Simulation summary

formula, symmetry, method, modulus of rigidity [GPa], elastic modulus (E) [GPa], expt.
vanadia, P4, r2SCAN meta-GGA, 31, 70, -
LaIr4Sn3Sb9, R3, r²SCAN+rVV10, 66, 165, -
LaCoSi3, I4mm, r2SCAN meta-GGA, 75, 187, -
ZrTa2SnC2, P-3m1, r2SCAN meta-GGA, 117, 285, -
Zr12O23, P1, r2SCAN meta-GGA, 85, 216, -
Heusler Co2MnSb, -, r2SCAN meta-GGA, 89, 230, -
NaVN2, R3, r2SCAN meta-GGA, 32, 79, -
CaY4N4, I4/m, r2SCAN meta-GGA, 90, 216, -
SrSnAs2, R-3m, r2SCAN meta-GGA, 28, 73, -
NaCdInI2Br2, Pnma, r2SCAN meta-GGA, 8, 21, -
Pt2AlSi, Pmn21, r2SCAN meta-GGA, 72, 190, -
LaMnTi2O6, Pmn2_1, r2SCAN meta-GGA, 81, 212, -
vanadyl molybdate, P4/n, r²SCAN+rVV10, 36, 81, -
La6Rh5, P-31m, DFT-LDA, 25, 68, -
CaLaNiTaO6, Pc, r²SCAN+U, 76, 198, -
CaPtSn, Pnma, r2SCAN meta-GGA, 31, 84, -
Ba8Bi3AsSe2, C2, r2SCAN meta-GGA, 16, 39, -
cupric telluride, P3m1, r²SCAN+D4, 14, 38, -
MgZr3N4, Pm-3m, r2SCAN meta-GGA, 176, 426, -
Li9In2N5, P-1, r2SCAN meta-GGA, 48, 120, -
niobium triselenide, P2_1/m, r²SCAN+rVV10, 27, 68, "Young's modulus = 250 GPa (298 K, along chain axis, vibrating reed)"
Th2Rh12As7, P-3, r2SCAN meta-GGA, 58, 157, -
ScTiCo2Si2, Pmn2_1, r2SCAN meta-GGA, 90, 226, -
CsPt2Ge2, Fmmm, r2SCAN meta-GGA, 18, 46, -
Zr32N43, P-1, r2SCAN meta-GGA, 112, 280, -
AcAl2, P6/mmm, r2SCAN meta-GGA, 46, 111, -
CoMnO2, I-42d, r²SCAN+U, 31, 86, -
Bi2MgTe4, C2/m, r²SCAN+rVV10, 18, 47, -
Cu5O, I4/mmm, r2SCAN meta-GGA, 33, 87, -
BaZnS2, C2/c, r²SCAN+rVV10, 20, 52, -
La2HfN2S2, I41/acd, r2SCAN meta-GGA, 63, 158, -
Zr2BC, R-3m, r2SCAN meta-GGA, 107, 271, -